{"formula": "single Mg interstitial in bond-switching amorphous SiO2 of ordinary density", "case": "charge +2, mean over cells' lowest sites", "xc": "r²SCAN", "remark": "this method missed its lab check; the glass is a bond-switching model", "shortest interatomic distance from Mg [angstrom]": 2.03}